DFT results

- clean (110) surface of InP, Cl atom (in Cl5Si2; bonded to Si; one of 5 alike) of reacted Si2Cl6 (split into Cl5Si2 (on P) and Cl (on In)), coverage 0.68 × 10¹⁴ cm⁻²: r2SCAN+rVV10 (remark: other products may be lower) interatomic distance between bonded Cl and Si atoms 2.05 Å, vertical offset Δz from the highest non-H atom of the pre-adsorption surface 2.3 Å